First-principles data

| compound | symmetry | system | theory | remark | result |
|---|---|---|---|---|---|
| Nb2RhAl3 | P63/mmc | - | PET-OMat-S (machine-learned potential) | - | elastic tensor component C44 103.0 GPa; ν_VRH 0.241; longitudinal sound velocity v_l (polycrystalline) 6.547 km s⁻¹; v_t (polycrystal) 3.824 km s⁻¹; Debye temperature Θ_D from the average sound velocity 504.4 K |
| Zr3CoAl3Sn2 | P31m | neutral Co-on-Sn antisite, 27-atom cell, from the pure elements | r2SCAN | - | formation enthalpy 0.36 eV |
| Rb2MgCl2I2 | I4/mmm | substitutional bromine on the iodine site (Br_I), on 1 of 10 sublattice sites | LDA | - | computed largest eigenvalue gap in the neighborhood of the Fermi level 3.283 eV; computed E_gap (HOMO-LUMO) 3.283 eV |
| β-NbPt3 | - | substitutional cadmium on the niobium site (Cd_Nb) (site 2 of 2), on 1 of 8 sublattice sites | r2SCAN+SOC | doubtful: it includes the strain energy of another functional's geometry | energy of substitution 1.99 eV |
| Ti6Pb2O | P-3m1 | (10-10)-oriented surface, 10.3 Å thick film | r2SCAN+rVV10 | - | E_surf 1.56 J/m² |
| Nb4AlC2As | P-6m2 | neutral arsenic antisite on the niobium site (As_Nb) (site 2 of 2), cell size N_atoms = 32 | PBEsol | - | D(E) averaged from about 0.4 eV below to about 0.4 eV above E_F 0.399 states/eV per atom |
| BaCaCu2Si2 | P-3m1 | neutral Si-on-Cu antisite, 24-atom cell | HSE06 | - | D(E) averaged from about 0.4 eV below to about 0.4 eV above E_F 0.313 states/eV per atom |
| Mg5Sb | Cmmm | (100)-oriented surface, 8.9 Å thick film | HSE06 | doubtful: it includes the strain energy of another functional's geometry | E_surf 0.62 J/m² |
| TaWSe4 | P-6m2 | Sb substituting for W, 1 in 4 | r2SCAN+rVV10 | - | energy of substitution 3.64 eV |
| AgAuCd4Ga2O8 | C2 | - | r2SCAN | - | cell volume per atom 15.1 Å3/atom |
| YSc2Al3N6 | P-3m1 | Cd substituting for Sc, 1 in 8 | revPBE0 | doubtful | net spin magnetic moment per cell 0.500 μ_B; largest single-site spin moment (m_max) 0.087 μ_B |
| BaV2F6 | P-31m | - | HSE06 | not the ground state | computed largest eigenvalue gap in the neighborhood of the Fermi level 3.045 eV; computed E_gap (HOMO-LUMO) 3.045 eV; largest single-site spin moment (m_max) 2.451 μ_B |